First-principles data

Q: What does r²SCAN give for Ca2FeAlAsO3 in P4/nmm, no. 129?
A: The ρ is 4.44 g/cm3, the formation energy with respect to competing phases is -15 meV/atom, the atomization energy per atom is 5.44 eV per atom and the total density of states (TDOS) at E_F is 0.09 per eV per atom.